Calculated properties

According to rev-vdW-DF2, Ti(HBr)(NH2)Br2 adsorbed on N/Ti-terminated TiN(100) (remark: this method missed its lab check) has a ΔE_form (ref. Ti(s), HBr(g), NH₃(g), H₂(g)) of -5.96 eV.
According to r2SCAN+rVV10, the reaction Si-O + NH3 → Si-NH2 + H-O of one molecule with one Si-O bond in silicon oxycarbide (amorphous, 9 at% C, 0 at% H, model formula Si₄₂C₁₀O₆₄) (single typical site: bond length 1.66 Å, Si under attack with 3 O and 1 C neighbors, departing O with 2 Si neighbors and a bond angle of 129°) (remark: barely checked against measurements; the glass is a bond-switching model; other bonds change too; probably about 0.2 eV too low, to judge by coupled cluster on molecules; includes the molecule's move from another atom, where it may react more easily) has an energy barrier relative to the most stable pre-reaction complex at the bond of 2.04 eV.
According to r2SCAN, a Ga atom (bonded to 4 O; 3.76 Å from the defect) at an O vacancy holding one H (charge +1; as H on metal; the missing O was bonded to 2 In, 1 Ga and 1 Zn; nearest metals In at 2.1 Å, Zn at 2.2 Å, Ga at 2.2 Å, In at 2.8 Å and Ga at 3.3 Å) in amorphous InGaZnO₄ generated with a cooling rate of 3 K/ps (remark: not checked against measurements; a learned potential made the glass; includes a lasting rearrangement of the glass; without the cell's charged background, about 0.2 eV higher per unit of positive charge; with the core hole its sign may differ) has a Ga 1s XPS binding energy shift (initial-state approximation) referenced to the mean of all Ga sites in the defect-free film of 0.01 eV and a Ga 1s binding energy shift in the initial-state approximation, relative to the same atom without the defect of -0.07 eV.
At the HSE06-D3(BJ)//r2SCAN+rVV10 level, the reaction O-Ru(EtCp)* + H2O + H2O → O-Ru(OH)* + EtCpH + H2O (co-reactant's ligand exchange; following O-H* + Ru(EtCp)(dmpd) → O-Ru(EtCp)* + Hdmpd; the grafted Ru is bonded to one O and one OH of the surface; dmpd = 2,4-dimethylpentadienyl) on SiO₂(101) surface (α-cristobalite) bearing 4.9 OH/nm² as single silanols (cell cross-section 1.63 nm² parallel to the surface) (remark: r2SCAN+rVV10 missed its lab check on barriers; a lower path may exist; a spin crossing wasn't calculated; other bonds change too) shows a maximum uphill energy along the full pathway through desorption, from any state to any later one of 3.89 eV.
According to r2SCAN+rVV10, a polar o-phase (Pca21) ZrO₂ (011) film with 8 layers of metal ions and vacuum on both sides (polar axis [001], NH₃-covered surfaces (3 NH₃/38 Å² each)) (remark: not checked against measurements; it may have no barrier to the lower form; only metastable) has an average bond length d_avg of O coordinated to 3 metal atoms at the surface with negative polarization charge of 2.10 Å, an average Bader charge of O bonded to 3 cations at the negative polar face of -1.30 e, a mean length of the bonds from OH to its 2 coordinating metal ions at the negative polar termination of 2.20 Å and an average QTAIM charge of OH with 2 cation neighbors at the surface with negative polarization charge of -0.72 e.
At the a collision-limit estimate on r2SCAN-D4//PBE0-D3(BJ) level, the gas-phase reaction Rh(MeCp)(CO)2 → Rh(CO)2 + MeCp (remark: not checked against measurements) shows a log10 of an upper bound on the high-pressure rate constant in s⁻¹ at 200 °C of -18.5, a log10 of an upper bound on the high-pressure rate constant in s⁻¹ at 300 °C of -11.7 and a log10 of an upper bound on the high-pressure rate constant in s⁻¹ at 400 °C of -6.9.
At the transition-state theory on ωB97M-V//r2SCAN+rVV10 level, H2 adsorbed on amorphous Al2O3 with 7.2 OH per nm², carrying the product of Mo(cht)(CO)3 → Mo(cht)(CO)2* + CO (1.11 nm² cell) (remark: not checked against measurements; one patch of a glass that a learned potential made; the slab has a lower form) shows an Arrhenius E_a for molecular desorption at 250 °C of 0.06 eV, a log10 of the rate constant for non-dissociative desorption in s⁻¹ at 150 °C of 12.5, a log10 of the rate constant for non-dissociative desorption in s⁻¹ at 250 °C of 12.7, a log10 of the rate constant for non-dissociative desorption in s⁻¹ at 350 °C of 12.8 and a log10 of the rate constant for non-dissociative desorption in s⁻¹ at 450 °C of 12.8.
According to r2SCAN+rVV10, a rutile TiO₂ supercell (8 formula units) with 3 Te substituting for Ti (SQS, no configurational averaging, zero stress, space group: C2) (remark: not checked against measurements) has an average bond length at the Ti sites of 1.937 Å, a shortest bond distance involving titanium of 1.825 Å, an ECoN(Ti) of 5.2, a greatest distance of any Ti atom from its ideal site of 0.43 Å, an average bond length at the Te sites of 1.992 Å and a shortest bond distance involving tellurium of 1.890 Å.
At the transition-state theory on HSE06-D3(BJ)//r2SCAN+rVV10 level, the reaction O-H* + InEt3 → O-InEt2* + C2H6 (first ligand exchange) on hydroxyl-terminated β-Ga₂O₃(010), 5.8 terminal OH and 5.8 bridging OH per nm² (cell cross-section 1.37 nm² parallel to the surface) (remark: r2SCAN+rVV10 missed its lab check on barriers) shows a log₁₀ of the first-order rate constant for reaction from the adsorbed state, in s⁻¹, at 100 °C of 5.5, a log₁₀ of the first-order rate constant for reaction from the adsorbed state, in s⁻¹, at 200 °C of 6.9, a log₁₀ of the first-order rate constant for reaction from the adsorbed state, in s⁻¹, at 300 °C of 7.8 and a log₁₀ of the first-order rate constant for reaction from the adsorbed state, in s⁻¹, at 400 °C of 8.4.
At the r2SCAN level, a sulfur atom occupying a nitrogen lattice site (S_N) in alpha-N₄Si₃ (Wyckoff position 6c, coordinated by 3 Si at an average distance of 1.73 Å) shows a N_unpaired (q = +1) of 0.0, a N_unpaired (q = 0) of 1, a N_unpaired (q = -1) of 0.0, a N_unpaired (q = -2) of 1 and a N_unpaired (q = -3) of 0.0.
According to RPBE, cubic CSi (F-43m, no. 216) (tensile axis ∥ [100], all other σ_ij = 0) (remark: the same calculation in r2SCAN missed its lab check) has an ideal tensile strength (ITS, first local maximum in true stress) of 86.1 GPa.
According to r2SCAN ΔSCF, a Zn atom (neighbours O at 1.89, 1.90 and 1.98 Å; nearest metal Ga at 2.71 Å; 2.4 Å from the defect) at an O vacancy (charge +2; the missing O was bonded to 1 Ga and 3 Zn; nearest metals Zn at 1.9 Å, Zn at 2.4 Å, Ga at 2.8 Å, Zn at 3.0 Å and Zn at 3.1 Å) in a-In–Ga–Zn–O with cation ratio In:Ga:Zn = 1:3:6 (remark: not checked against measurements; a learned potential made the glass; without the cell's charged background, about 0.2 eV higher per unit of positive charge) has an E_B(Zn 2p) − ⟨E_B(Zn 2p, defect-free film)⟩ of 0.49 eV.
At the ωB97M(2) with measured sublimation enthalpies and rev-vdW-DF2's formation energy of the solid level, the deposition of TiSi₂(s) from TiCl₄(g) and 8 SiHCl₃(g), releasing 4 SiCl₄(g), 2 SiCl₂(g) and 8 HCl(g) (remark: the same calculation in ωB97M-V missed its lab check) shows a reaction enthalpy at 298 K of 8.53 eV.
At the HISS level, a stack of Al2O3 on In-terminated InAs(001) (interface 1, the upper cation-terminated (001) face of InAs against Al2O3) (remark: one small model of the interface; the same calculation in HSE06 missed its lab check) shows an energy by which the VBM of amorphous Al₂O₃ lies below the VBM of InAs of 2.85 eV and a conduction band offset, E_C(a-Al₂O₃) − E_C(InAs) of 3.10 eV.
At the optB88-vdW//rev-vdW-DF2 level, the reaction Al(CH3CH(CH2)CH3)(dmap)* → Al(dmap)* + CH3CH(CH2)CH3* on Al/Ni-terminated NiAl(110) (dmap: 1-dimethylamino-2-propoxide) (remark: this method puts whole depositions too far uphill) shows a ΔE_r (each adsorbed species calculated separately) of 1.00 eV.
At the ωB97M-V//ωB97X-D3(BJ) level, the gas-phase dissociative ionization e⁻ + AsF2Br → AsFBr + F⁺ + 2 e⁻ (remark: not checked against measurements) shows a 0 K thermochemical threshold energy of 22.11 eV.
At the RPBE//rev-vdW-DF2 level, W(CH₃)₅ adsorbed on the W (110) facet (remark: the same calculation in rev-vdW-DF2 missed its lab check; some starts fell apart, so it may be short-lived) shows a formation energy w.r.t. W(s) + CH₄(g) + H₂(g) of 4.77 eV.
At the transition-state theory on r2SCAN+rVV10 level, the reaction Ru(chd)(CO)3 → C9H7O3Ru* + H* (by C-H scission; Ru(chd)(CO)3 = tricarbonyl(1,3-cyclohexadiene)ruthenium) at a full inhibitor layer of acetylacetone (enol) (bound by Hacac → C5H7O2* + ½ H2; 2.5 per nm²) on clean ruthenium (0001) surface (at a gas pressure of 10 Pa, in a 1.57 nm² simulation cell) (remark: not checked against measurements; assumes that the H is carried off; the inhibitors move aside, over an unknown barrier; with estimated vibrations) shows a log10 of the site-normalised net rate (s⁻¹) at 150 °C, parallel reactions not considered of -12.7, a log10 of the site-normalised net rate (s⁻¹) at 250 °C, parallel reactions not considered of -11.1 and a log10 of the site-normalised net rate (s⁻¹) at 350 °C, parallel reactions not considered of -9.9.
According to LAK ΔSCF on r2SCAN geometries, an In atom (with a share of the trapped electrons; neighbours O at 2.13, 2.18 and 2.21 Å; nearest metal In at 2.74 Å; 2.69 Å from the defect) at interstitial H (charge -1; as a hydroxyl; nearest metals Ga at 2.5 Å, In at 2.6 Å, In at 2.7 Å, Ga at 2.8 Å and In at 3.1 Å) in a-In–Ga–Zn–O with cation ratio In:Ga:Zn = 4:1:1 (remark: not checked against measurements; a learned potential made the glass; metals trap two of the electrons, and in HSE06 such forms are almost never as stable as charge +1; includes a lasting rearrangement of the glass; without the cell's charged background, about 0.2 eV higher per unit of positive charge) has an E_B(In 3d) − ⟨E_B(In 3d, defect-free film)⟩ of -0.08 eV.
According to rev-vdW-DF2, MoO₂/MoSi₂(110) (tetragonal phase, Mo/Si-terminated) has a vibrational zero-point energy change accompanying adsorption of 0.04 eV, a net atoms-in-molecules (AIM) charge of the adsorbate of -1.07 e, a Δφ on adsorption at 1.25 nm² per adsorbate of 0.28 eV and an ω_max of the adsorbate (harmonic) of 670 cm^-1.
According to HSE06, monoclinic (P21/c) ZrO2 with Te on 12.5% of the cation sites (stress-free, one quasi-random Zr28Te4O64 cell) (remark: not checked against measurements) has a min(a_pc, b_pc, c_pc) of 5.188 Å, a pseudocubic lattice parameter b_pc, with a_pc ≤ b_pc ≤ c_pc of 5.206 Å and a longest cell edge in the pseudocubic setting of 5.381 Å.
According to PBEsol ΔSCF on r2SCAN+rVV10 geometries, a surface Co atom (bonded to 7 Si, and to Cl of the adsorbate; 0.5 Å below the adsorbate-free surface's top heavy atom) beside reacted GeCl4 (split into Cl3Ge (on Co and Si) and Cl (on Co and Si)) on clean CoSi₂(111) surface with Si–Co–Si trilayer termination (adsorbed at a surface density of 0.91 × 10¹⁴ per cm²) (remark: its lab check passed, but had no case like this; its calibration, in a metal, may not carry over; other products may be lower) has a binding energy of the Co 2p3/2 photoemission line (zero at the Fermi level, calibrated using one measured line) of 778.37 eV.
At the B2GP-PLYP-D3(BJ)//ωB97X-D3(BJ) level, the gas-phase electron-impact dissociative ionization e + GaH₃(C₂H₄) → GaH₂(C₂H₄)⁺ + H + 2e (remark: not checked against measurements) shows a 0 K thermochemical threshold energy of 9.42 eV.
According to r2SCAN on r2SCAN+rVV10 geometries, a C atom (bonded to O and 2 C) of gaseous 4-methylamino-3-penten-2-one (Hacnac) (isolated molecule) has a C Bader charge (ground state) of 0.89 e and a q_Bader(C) with the core hole (hole charge included) of -0.29 e.